KLiF2 [I-42d] by r²SCAN => density 2.53 g/cm³, energy above the convex hull of competing phases 53 meV atom⁻¹, atomization energy per atom 4.04 eV atom⁻¹
ZnGeO3 [Aem2] by r²SCAN => atomic volume 14.9 Å^3/atom
Be3MnN3 [C2221, no. 20] by r²SCAN => maximum magnetic moment on an individual atom 3.11 Bohr magnetons, magnetization 0.00 T, energy change from FM to the most stable non-FM ordering -16 meV per magnetic atom
Rb2MnSe2 [Ibam, no. 72] by HSE => maximum magnetic moment on an individual atom 4.36 Bohr magnetons, magnetization 0.00 T, energy change from FM to the most stable non-FM ordering -94 meV per magnetic atom
CsF [F-43m, no. 216] by HSE => computed bandgap energy 6.38 eV; vs lab value: CsF (rock salt, Fm-3m): band gap 9.8 eV (mostly low-temperature values)
KSmS2 [R-3m, no. 166] by HSE (remark: 4f levels left out) => computed minimum vertical gap between the valence and conduction bands 3.71 eV
Lu3B16 [Amm2, no. 38] by r²SCAN => density 5.97 g/cm³, energy above the convex hull of competing phases 92 meV atom⁻¹, atomization energy per atom 6.29 eV atom⁻¹, N(EF) 0.15 per eV per atom
yellow InI3 by r²SCAN+rVV10 => density 4.79 g/cm³, energy above the convex hull of competing phases 33 meV atom⁻¹, atomization energy per atom 2.33 eV atom⁻¹; vs lab value: density 4.69 g/cm³ (monoclinic, 298 K), cohesive energy 2.06 eV per atom (heats of formation)